Simulation summary

NiV(PO4)2 in #11 | r2SCAN+U | Pugh ratio (K/G) 1.26 | speed of longitudinal sound waves 6.33 km s⁻¹ | transverse sound velocity 3.93 km s⁻¹ | average acoustic velocity 4.33 km s⁻¹ | Debye characteristic temperature 578 K | minimum lattice thermal conductivity 1.6 W m⁻¹ K⁻¹
ordered Ba0.2Sr0.8In in #123 | r²SCAN | C11 42.6 GPa | C12 17.6 GPa | C13 17.1 GPa | C33 45.4 GPa | C44 27.1 GPa | C66 27.5 GPa
FeTaSe2 in #14 | r2SCAN+rVV10 | 3d-projected electron count per Fe site in the occupied bands 6.7 | DOS-weighted average of E − EF over occupied Fe 3d states -2.79 eV | 5d-projected electron count per Ta site in the occupied bands 4.1 | DOS-weighted average of E − EF over occupied Ta 5d states -3.29 eV | 4p-projected electron count per Se site in the occupied bands 4.4 | DOS-weighted average of E − EF over occupied Se 4p states -4.33 eV
ThPaSi2O8 in I-4m2 | r²SCAN | net magnetic moment μ 0.0 μB per atom
TiTa3(PO4)6 in P1 | r2SCAN+U | 3d-projected electron count per Ti site in the occupied bands 2.0 | barycentre of the filled part of the Ti 3d band referenced to the valence band edge Ev -3.57 eV | 5d-projected electron count per Ta site in the occupied bands 2.2 | barycentre of the filled part of the Ta 5d band referenced to the valence band edge Ev -7.50 eV | 3p-projected electron count per P site in the occupied bands 1.0 | barycentre of the filled part of the P 3p band referenced to the valence band edge Ev -8.23 eV
Zn2SnSe4 in #111 | r2SCAN+rVV10 shifted to the HSE06 gap | computed optical absorption onset relative to Eg 0.18 eV | direct absorption onset at α = 10 μm⁻¹ 2.72 eV | 589 nm absorption coefficient due to k-conserving transitions 4.8 per μm | η_max of an ideal 0.5 μm thick solar cell (direct transitions only) 28.8 %
Nb3S in #121 | r²SCAN | niobium 4d density of states at the Fermi energy per eV per niobium atom 0.59 | sulfur 3p density of states at the Fermi energy per eV per sulfur atom 0.047
KNa2LiBr4 in #63 | r2SCAN+rVV10 | formation energy per atom -1.8 eV per atom
CaYPd4Ga2 in #187 | r²SCAN | average volume per atom 19 A^3/atom
Ta13W3 in #38 | r²SCAN | plasma frequency ωp 6.95 eV | √⟨v_F²⟩ 5.54 ×10⁵ m/s | resistivity–mean free path product (ρλ) 5.92 ×10⁻¹⁶ Ω m² | ωp,min 6.89 eV | maximum plasma frequency 7.06 eV | ρλ product along the best axis 5.71 ×10⁻¹⁶ Ω m²
K2LiScBr6 in Fm-3m | r2SCAN with spin–orbit coupling | spin-orbit split-off energy 0.28 eV | spin splitting of the valence band 0.00 meV | α (VB spin splitting) 0.00 eV Å | conduction-band split-off energy 0.029 eV | spin splitting of the conduction band 0.00 meV
Ag3AuZn in C2/m | r²SCAN | Zn-site Vzz 2.02 ×10²¹ V/m² | electric field gradient asymmetry η at the zinc nucleus 0.57 | Zn NQCC (absolute value) 5.95 MHz | maximum zinc nuclear quadrupole resonance (NQR) frequency 1.69 MHz